monoclinic BaSe4SiSn (P2_1/m) by r2SCAN+rVV10 -> first-neighbor distance r(Si–Se) 2.26 Å, first-neighbor distance r(Sn–Se) 2.82 Å, first-neighbor distance r(Ba–Se) 3.26 Å